First-principles data

Calculations on LaIBr2 (space group Cmc2_1) (uniaxial [100] strain of +2%) with CHGNet 0.3.0+D3(BJ) (machine-learned potential) (remark: doubtful: it relaxed to a cell whose proportions differ from the given one's by over 8%) yield an energy relative to the unstrained cell of 0.724 meV/atom and a uniaxial stress, positive in tension of 0.377 GPa.
Calculations on C54 titanium digermanide (space group Fddd) (biaxially strained by +1% in the (001) plane) with optB86b-vdW yield a density of states within about 0.2 eV of the Fermi level of 0.372 states/eV per atom, an energy relative to the unstrained cell of 2.122 meV/atom and a mean in-plane stress, positive in tension of 2.185 GPa.
Calculations on Li2H4O2BrI (space group Pmm2) (uniaxial [001] strain of -0.5%) with LDA yield a calculated band gap of 3.90 eV.
With HSE06, we obtain for SrEuPt2Ge6 (space group Amm2) a volume of 20.4 Å³/atom.